| Crystal | Case | Functional | Remark | Result |
|---|---|---|---|---|
| rutile-type TiO2(110) slab with 3.5 HBr per nm² adsorbed on its originally bare surface | reaction HBr(g) → HBr(surface, split or whole), surface unit cell of 1.15 nm² | HSE06//r2SCAN+rVV10 | not checked against measurements; sensitive to the slab's thickness | mean reaction energy (from zero up to this coverage) -0.98 eV; mean reaction energy (from 2.6 per nm² up to this coverage) -0.70 eV |
| polar orthorhombic (Pca21) HfO2 with Gd on 6.25% of the cation sites and Ta on 6.25% of the cation sites | zero stress, single Hf28Gd2Ta2O64 SQS, homogeneous polarization switching via Pbcm, O ions crossing the cation planes | HSE06 on r2SCAN+rVV10 geometries | 4f levels left out | theoretical band gap (at the transition state) 5.27 eV |
| amorphous In-Zn oxide (In:Zn = 1:3) | O atom (bonded to 1 In and 3 Zn; 3.20 Å from the defect) at interstitial H (charge -1; as H on metal; nearest metals Zn at 1.6 Å, Zn at 1.8 Å, In at 2.2 Å, Zn at 2.6 Å and Zn at 3.4 Å) | HSE06 on r2SCAN geometries | such values missed their lab check; a learned potential made the glass; usually not the lowest form at this charge; includes a lasting rearrangement of the glass; the sign means little, as η is near 1 | quadrupole coupling C_Q of ¹⁷O -2.07 MHz |
| F2 adsorption complex on clean Mo(110) | coverage 0.89 per nm², reacted: split into 2 × F (on Mo), 1 F-F bond opened | r2SCAN+rVV10 | - | shortest bond from adsorbate F to surface Mo 2.12 Å |